Crystal; Theory; Remark; Reaction threshold energy from thermochemistry at 0 K [eV]
gas-phase DEA reaction SeCl2 + e⁻ → SeCl + Cl⁻; ωB97M-V//ωB97X-D3(BJ); not checked against measurements; -1.13
the gas-phase dissociative ionization e⁻ + YCl2(OMe) → YCl2 + OCH3⁺ (rearranged) + 2 e⁻; PBE0-D3(BJ)//ωB97X-D3(BJ); not checked against measurements; 12.21